First-principles data

Bi2S5 (P21) was studied in r2SCAN+rVV10, where its density equals 5.12 g/cm³, its energy above competing phases equals 25 meV/atom and its cohesive energy equals 3.22 eV/atom.

monoclinic Cu<sub>5</sub>RuO<sub>4</sub> (P2/m) was studied in r²SCAN, where its volume equals 11.7 Å³/atom.

triclinic Mn<sub>2</sub>ScWO<sub>6</sub> (P1) was studied in r2SCAN+U, where its formation energy equals -2.53 eV/atom.

tetragonal BaLaV<sub>2</sub>O<sub>6</sub> (P4/nmm) was studied in r2SCAN+U, where its computed band gap equals 0.59 eV.

monoclinic SrCuScF<sub>6</sub> (P2<sub>1</sub>) was studied in r²SCAN, where its magnetic moment equals 0.00 μB/atom.

Within r²SCAN, BiRuO3F (Cc) (remark: not an altermagnet) is found to have a spin polarisation of a current along its best direction of 0.00 %, a largest altermagnetic splitting of 0.00 eV and a mean altermagnetic splitting of 0.000 eV.

Within r2SCAN+rVV10, monoclinic Sc<sub>2</sub>SbTe<sub>3</sub> (Cm) is found to have a volume of 29.8 Å³/atom.

Within r²SCAN, the (01-15) facet of rhombohedral Ag<sub>4</sub>TaSb<sub>3</sub>O<sub>12</sub> (R3m) (remark: may be polar) is found to have a surface energy of 1.22 J/m2.

tetragonal CuBS<sub>2</sub> (P-42m) was studied in r²SCAN, where its formation energy equals -0.25 eV/atom.

Within r²SCAN, hexagonal Cr<sub>4</sub>InGeC<sub>2</sub> (P6<sub>3</sub>/mmc) is found to have a density of 6.79 g/cm³, a cohesive energy of 4.44 eV/atom and a states at Fermi level of 0.443 per eV per atom.

Cr(NH3)4O(OH)·2H2O (Cm) was studied in HSE, where its computed least direct gap equals 3.67 eV.

Within r2SCAN+rVV10, trigonal SnMoSe<sub>5</sub> (P3m1) is found to have a density of 6.15 g/cm³, an energy above competing phases of 292 meV/atom, a cohesive energy of 3.50 eV/atom and a states at Fermi level of 0.34 per eV per atom.

CaCuZnMnSe4 (I-4) was studied in r²SCAN, where its formation energy equals -0.93 eV/atom.

Within PBEsol+DMFT at 600 K with a fixed double counting, tetragonal Sc<sub>2</sub>TiPd<sub>4</sub>SbTe<sub>3</sub> (P-42m) (double counting: fixed, bands: pbesol, kelvin: 600) is found to have a magnetic ions' share of the states at the poorer edge of the gap by DMFT, taken as 0 if there is no gap or a wide band sets it of 0.00 %.

Within r2SCAN+U, the (0 0 1) facet of monoclinic CuMn<sub>3</sub>F<sub>8</sub> (C2/m) is found to have a work function of 6.41 eV.

Within r²SCAN, orthorhombic Cs<sub>4</sub>Ca<sub>10</sub>BrClF<sub>22</sub> (Amm2) (NM calculation) is found to have a volume of 17.7 Å³/atom.